Computed values

transition-state theory on rev-vdW-DF2//r2SCAN+rVV10 run on bare Ru(0001), bis(ethylcyclopentadienyl)ruthenium adsorbed on a full inhibitor layer of butanethiol (bound by BuSH → C4H9S* + ½ H2; 5.7 per nm²), less one molecule per cell,, 1.57 nm² cell (remark: not checked against measurements; with estimated vibrations) finished: decadic logarithm of the molecular desorption rate constant in s⁻¹ at 150 °C = 12.3
transition-state theory on rev-vdW-DF2//r2SCAN+rVV10 run on amorphous SiO2 with 4.1×10¹⁴ OH/cm², inhibitor layer of pyridine (bound by pyridine → pyridine*), 1.45 nm² supercell, coverage of 0.7 molecules/nm² (remark: r2SCAN+rVV10 missed its lab check on layers' densities and losses; one patch of a glass that a learned potential made; the slab has a lower form; this layer may not form) finished: decadic logarithm of the molecular desorption rate constant in s⁻¹ at 150 °C = 4.1, decadic logarithm of the molecular desorption rate constant in s⁻¹ at 250 °C = 6.5, decadic logarithm of the molecular desorption rate constant in s⁻¹ at 350 °C = 8.1, decadic logarithm of the molecular desorption rate constant in s⁻¹ at 450 °C = 9.3